Calculated properties

crystal, space group, system, functional, cleavage energy [J/m²]
triclinic AsNbO4, "P-1, triclinic", "2D sheet, 1L", rVV10, 0.34